DFT results

LAK on r²SCAN geometries gives an O atom (bonded to 1 In, 2 Ga and 1 Zn; 3.89 Å from the defect) at interstitial H (charge -1; as a hydroxyl; nearest metals Zn at 2.4 Å, Zn at 2.4 Å, Zn at 2.5 Å, In at 2.7 Å and Ga at 2.8 Å) in InGaZnO4 in the amorphous phase (remark: such values missed their lab check; a learned potential made the glass; metals trap two of the electrons, and in HSE06 such forms are almost never as stable as charge +1; includes a lasting rearrangement of the glass) a ¹⁷O quadrupole coupling constant (C_Q) of 3.17 MHz.